Calculated properties

Task: estimate the RPBE//rev-vdW-DF2 result for the reaction AlH(acac)* → Al(acac)* + H* on Al-terminated θ-CuAl2(001) (acac: acetylacetonate) (remark: this method puts whole depositions too far uphill; the surface itself rearranges).
Answer: reaction energy with each species adsorbed separately 0.74 eV

Task: estimate the rev-vdW-DF2 result for the reaction CH3CHCHC* → CH2CHCHC* + H* on Co/Si-terminated CoSi(100) (remark: not checked against measurements).
Answer: reaction energy with each species adsorbed separately 0.33 eV

Q: What does RPBE//r2SCAN+rVV10 give for the reaction C6H6N* + H2 → aniline + H* at a full inhibitor layer of aniline (bound by aniline → C6H6N* + ½ H2; 2.0 per nm²) on clean W(110) (surface cell area 1.48 nm²) (remark: r2SCAN+rVV10 missed its lab check on layers' densities and losses)?
A: The ΔE_rxn (separated reactants → adsorbed products) is -0.68 eV, the overall energy change of reaction from isolated reactants to isolated products is -0.15 eV, the reaction energy including product desorption, relative to the separated reactants, with the surface annealed is -0.23 eV and the energy cost of desorbing the volatile by-product is 0.53 eV.

Q: What does rev-vdW-DF2 give for the surface reaction Si3H8(a) → SiH3SiHSiH3(a) + H(a) on the Si termination of TiSi(210) (unit cell axes b < c < a) (remark: not checked against measurements; an adsorbate has partly split)?
A: The reaction energy with each species adsorbed separately is -0.15 eV.

Task: estimate the optB88-vdW//rev-vdW-DF2 result for the reaction Al(Cp)* → Al* + (Cp)* on Al/Rh-terminated RhAl(110) (remark: this method puts whole depositions too far uphill).
Answer: reaction energy with each species adsorbed separately 0.75 eV

Task: estimate the r2SCAN+rVV10 result for the reaction O-H* + Ru(EtCp)(NC4H4) → O-Ru(EtCp)* + pyrrole (Ru(EtCp)(NC4H4) = (ethylcyclopentadienyl)(pyrrolyl)ruthenium) on SiOCH, modeled as methylated amorphous SiO2 with 2.8 Si-CH3 and 1.4 OH per nm² (surface cell area 1.45 nm²) (remark: not checked against measurements; one patch of a glass that a learned potential made; the slab may have a lower form).
Answer: ΔE_rxn (separated reactants → adsorbed products) -0.23 eV, overall energy change of reaction from isolated reactants to isolated products 1.07 eV and energy cost of desorbing the volatile by-product 1.31 eV

Task: estimate the RPBE//rev-vdW-DF2 result for the reaction Ru(C2H5)Cp(CO)2* + O* → Ru(C2H4)Cp(CO)2* + OH* on Ru(10-15) (remark: this method puts whole depositions too far uphill).
Answer: reaction energy with each species adsorbed separately -0.75 eV

Q: What does HSE06-D3(BJ)//r2SCAN+rVV10 with a ωB97M-V cluster correction give for the reaction Br* + H* → HBr(g) (recombinative desorption) at the two atoms of one dimer (Si-Br and Si-H) on otherwise Cl-covered Si(001)-2×1 (2.36 nm² cell) (remark: not checked against measurements)?
A: The energy of the separated products relative to the initial state is 3.17 eV, the reaction energy (to the adsorbed products, before desorption) is 2.46 eV and the energy change on desorption of the product molecule (adsorbed → gas) is 0.71 eV.